{"compound": "SnGeSi4N8", "space_group": "Pm", "system": "C-for-N substitution (site 3 of 8), 1/16 substitution", "method": "SCAN", "remark": "doubtful: it includes the strain energy of another functional's geometry", "substitution energy [eV]": 3.4}
{"compound": "BiRuO3", "space_group": "R3c", "system": "Hf-for-Bi substitution, 1/6 substitution", "method": "DFT-r2SCAN", "remark": "doubtful: it includes the strain energy of another functional's geometry", "substitution energy [eV]": -6.0}
{"compound": "SnGe5Si2", "space_group": "P3m1", "system": "Ga-for-Sn substitution, 1/4 substitution", "method": "AM05", "remark": "doubtful: it includes the strain energy of another functional's geometry", "substitution energy [eV]": -0.2}
{"compound": "SnGeTe2", "space_group": "Cm", "system": "Al-for-Sn substitution, 1/9 substitution", "method": "optB88-vdW", "remark": "doubtful: the cells may differ in a second way, such as a distortion that only some of them made, so their differences needn't come from the stated change", "substitution energy [eV]": 0.3}
{"compound": "HfZrTi2Si8", "space_group": "Cm", "system": "Sb-for-Si substitution (site 5 of 6), 1/16 substitution", "method": "DFT-PBE", "substitution energy [eV]": 1.7}
{"compound": "ZrSiC2", "space_group": "R3m", "system": "Ga substituting for Si, 1 in 7", "method": "MACE-MPA-0 (machine-learned potential)", "substitution energy [eV]": 0.4}
{"compound": "Pb2ZrTiO6", "space_group": "Pmm2", "system": "Sb substituting for Pb, 1 in 8", "method": "DFT-r2SCAN", "remark": "doubtful: it includes the strain energy of another functional's geometry", "substitution energy [eV]": 1.9}
{"compound": "hcp Ag", "space_group": "P63/mmc", "system": "Si substitutional, 1/36 substitution", "method": "DFT (LDA)", "remark": "doubtful: it includes the strain energy of another functional's geometry", "substitution energy [eV]": 0.0}